O vacancy with added H near the interface of SiO2 on the polar faces of 4H-SiC (model 3), 0.8 Å deep in amorphous SiO2 measured from interface 1, SiO2 on the (0001) Si face of 4H-SiC; r²SCAN (remark: one site in one model; one charge is only metastable; the passivant doesn't stay bonded at the defect; the same calculation in HSE06 missed its lab check); (+3/+1) charge transition level above the VBM of 4H-SiC: -1.34 eV